Calculated properties

Task: estimate the r²SCAN+rVV10 with PBEsol's Born charges and ε∞ result for perovskite GdAlO3 (stress-free, space group Pnma, pseudocubic axes a ≤ b ≤ c, single domain at 0 K and fixed strain).
Answer: smallest eigenvalue of the static dielectric tensor 16.8, middle eigenvalue of the static dielectric tensor 17.9 and largest principal static dielectric constant 18.0

Q: What does r²SCAN+rVV10 with PBEsol's Born charges and ε∞ give for anatase (TiO2)_8 containing 5 substitutional Zr at Ti positions (single stress-free SQS cell, P2, axes as in undistorted anatase, a ≤ b, mechanically clamped monodomain at 0 K) (remark: this method missed its lab check)?
A: The smallest eigenvalue of the static dielectric tensor is 18.4, the middle eigenvalue of the static dielectric tensor is 26.7 and the largest principal static dielectric constant is 28.0.

Task: estimate the r²SCAN+rVV10 with PBEsol's Born charges and ε∞ result for perovskite SrTiO3 with 1 Nb for Ti and 1 N for O in 4 formula units (lowest arrangement found, stress-free, space group P4, pseudocubic axes a ≤ b ≤ c, single domain at 0 K and fixed strain) (remark: this method missed its lab check; a very soft mode makes the permittivity uncertain along one axis; functionals disagree on whether it's polar; the cell is polar, so this may be a frozen ferroelectric's response; omits the quantum motion that keeps real SrTiO3 non-polar).
Answer: smallest eigenvalue of the static dielectric tensor 39.4, middle eigenvalue of the static dielectric tensor 276 and largest principal static dielectric constant 276

Q: What does GGA-PBEsol give for the rutile polymorph of TiO2 ((110) film strained 25% of the way to the lattice of RuO2, space group Cmm2, the ideal rutile cell's axes a ≤ b, single domain at 0 K and fixed strain) (remark: the same calculation in r2SCAN+rVV10 missed its lab check; functionals disagree on whether it's polar; the cell is polar, so this may be a frozen ferroelectric's response; its symmetry isn't settled; undoped rutile TiO2 comes out much too soft)?
A: The smallest eigenvalue of the static dielectric tensor is 253, the middle eigenvalue of the static dielectric tensor is 399 and the largest principal static dielectric constant is 530.

Task: estimate the r²SCAN+rVV10 with PBEsol's Born charges and ε∞ result for TiO2:Ga,H (rutile, 2 Ga_Ti + 2 H_i in 8 f.u.) (lowest-energy configuration found, relaxed to zero stress, space group P1, ideal rutile axes with a ≤ b, single domain at 0 K and constant strain) (remark: this method missed its lab check; undoped rutile TiO2 comes out much too soft).
Answer: smallest eigenvalue of the static dielectric tensor 45.4, middle eigenvalue of the static dielectric tensor 51.7 and largest principal static dielectric constant 84.6

Task: estimate the r²SCAN+rVV10 with PBEsol's Born charges and ε∞ result for perovskite SrTiO3 with 1 Zn for Ti and 2 Ta for Ti in 8 formula units (lowest arrangement found, stress-free, space group P1, pseudocubic axes a ≤ b ≤ c, single domain at 0 K and fixed strain) (remark: this method missed its lab check; a very soft mode makes the permittivity uncertain along one axis; the cell is polar, so this may be a frozen ferroelectric's response; its symmetry isn't settled; omits the quantum motion that keeps real SrTiO3 non-polar).
Answer: smallest eigenvalue of the static dielectric tensor 61.5, middle eigenvalue of the static dielectric tensor 180 and largest principal static dielectric constant 189

Q: What does GGA-PBEsol give for In-substituted rutile TiO2 (12-f.u. supercell, 2 In_Ti, 1 oxygen vacancy) (lowest arrangement found, stress-free, space group Pm, the ideal rutile cell's axes a ≤ b, single domain at 0 K and fixed strain) (remark: the same calculation in r2SCAN+rVV10 missed its lab check; the rutile cell can't hold a distortion that may lower it; the cell is polar, so this may be a frozen ferroelectric's response; undoped rutile TiO2 comes out much too soft)?
A: The smallest eigenvalue of the static dielectric tensor is 24.7, the middle eigenvalue of the static dielectric tensor is 73.3 and the largest principal static dielectric constant is 74.5.

Task: estimate the LDA result for perovskite SrTiO3 with 1 Mg for Ti and 1 O vacancy in 8 formula units (lowest arrangement found, stress-free, space group Pm, pseudocubic axes a ≤ b ≤ c, single domain at 0 K and fixed strain) (remark: the same calculation in r2SCAN+rVV10 missed its lab check; functionals disagree over twofold along one direction; the cell is polar, so this may be a frozen ferroelectric's response; omits the quantum motion that keeps real SrTiO3 non-polar).
Answer: smallest eigenvalue of the static dielectric tensor 134, middle eigenvalue of the static dielectric tensor 146 and largest principal static dielectric constant 164

Q: What does LDA give for rutile TiO2 with 1 Ti replaced by Sn in a supercell of 8 formula units ((001) layer, +2% equibiaxial strain, P-1 monodomain, rutile aristotype axes a ≤ b, constant-strain conditions at 0 K) (remark: the same calculation in r2SCAN+rVV10 missed its lab check; a very soft mode makes the permittivity uncertain normal to the film; functionals disagree on whether it's polar; undoped rutile TiO2 comes out much too soft)?
A: The smallest eigenvalue of the static dielectric tensor is 142, the middle eigenvalue of the static dielectric tensor is 221 and the largest principal static dielectric constant is 1100.

Q: What does r²SCAN+rVV10 with PBEsol's Born charges and ε∞ give for a TiO2/HfO2 superlattice (rutile phase, (110) stacking) (1 and 3 cation planes in turn, stress-free, space group Pm, the ideal rutile cell's axes a ≤ b, single domain at 0 K and fixed strain) (remark: this method missed its lab check; the cell is polar, so this may be a frozen ferroelectric's response; undoped rutile TiO2 comes out much too soft)?
A: The smallest eigenvalue of the static dielectric tensor is 28.2, the middle eigenvalue of the static dielectric tensor is 29.5 and the largest principal static dielectric constant is 32.6.

Q: What does r²SCAN+rVV10 with PBEsol's Born charges and ε∞ give for the perovskite phase of KTaO3 ((001) film at +1% biaxial strain, space group Amm2, pseudocubic axes a ≤ b, single domain at 0 K and fixed strain) (remark: this method missed its lab check; the cell is polar, so this may be a frozen ferroelectric's response; the soft mode is very sensitive to the pseudopotentials)?
A: The smallest eigenvalue of the static dielectric tensor is 87.5, the middle eigenvalue of the static dielectric tensor is 100 and the largest principal static dielectric constant is 143.

Task: estimate the r²SCAN+rVV10 with PBEsol's Born charges and ε∞ result for La/N co-doped SrHfO3 perovskite (1 La replacing Sr and 1 N replacing O per 8 f.u.) (minimum-energy configuration among those sampled, fully optimized, Pm symmetry, a ≤ b ≤ c in pseudocubic notation, monodomain, clamped-cell response at 0 K) (remark: this method missed its lab check).
Answer: smallest eigenvalue of the static dielectric tensor 27.5, middle eigenvalue of the static dielectric tensor 30.2 and largest principal static dielectric constant 30.3

Task: estimate the LDA result for perovskite CaZrO3 ((001) film at 0% biaxial strain, space group Pnma, pseudocubic axes a ≤ b, single domain at 0 K and fixed strain) (remark: not checked against measurements).
Answer: smallest eigenvalue of the static dielectric tensor 27.2, middle eigenvalue of the static dielectric tensor 28.6 and largest principal static dielectric constant 57.6

Q: What does LDA give for rocksalt MgO with 1 Mg replaced by Be in a supercell of 16 formula units ((111) film at -1% biaxial strain, space group Cm, pseudocubic axes a ≤ b ≤ c, single domain at 0 K and fixed strain) (remark: the same calculation in r2SCAN+rVV10 missed its lab check; r2SCAN+rVV10 misses the rise in permittivity seen in real (Be,Mg)O films)?
A: The smallest eigenvalue of the static dielectric tensor is 9.36, the middle eigenvalue of the static dielectric tensor is 9.51 and the largest principal static dielectric constant is 10.4.

Q: What does GGA-PBEsol give for the 4-formula-unit SrTiO3 perovskite supercell with 1 Hf substituted for Ti (film orientation: (001), biaxial strain: +3%, space group: P2, axes: pseudocubic with a ≤ b, single domain, temperature: 0 K, fixed strain) (remark: the same calculation in r2SCAN+rVV10 missed its lab check; a very soft mode makes the permittivity uncertain normal to the film; for one orientation of the dopants; the cell is polar, so this may be a frozen ferroelectric's response; its symmetry isn't settled; omits the quantum motion that keeps real SrTiO3 non-polar)?
A: The smallest eigenvalue of the static dielectric tensor is 40.9, the middle eigenvalue of the static dielectric tensor is 61.6 and the lower bound on the highest principal static permittivity is 170.

Task: estimate the GGA-PBEsol result for the perovskite phase of YAlO3 (monodomain Pnma crystal, T = 0 K, strain clamped at the stress-free state, pseudocubic axes with a ≤ b ≤ c).
Answer: smallest eigenvalue of the static dielectric tensor 16.3, middle eigenvalue of the static dielectric tensor 16.8 and largest principal static dielectric constant 18.0